Computed values

Calculations on the Li_Al–Ti_Al center in wurtzite aluminium nitride (P6₃mc, hexagonal) (charge -2, spin 1/2, about Cs symmetry, nucleus: N with 3 Al at 1.85 to 1.89 Å and 1 Ti at 2.03 Å, 2.03 Å from the atom with the most spin, mean of 2 alike) with r2SCAN on HSE06 geometries (remark: in a test radical the isotropic part was over 25% off the all-electron value) yield an isotropic hyperfine parameter A_iso of ¹⁴N of -1.00 MHz and a nitrogen-14 anisotropic hyperfine parameter (A∥ − a)/2 of 1.05 MHz.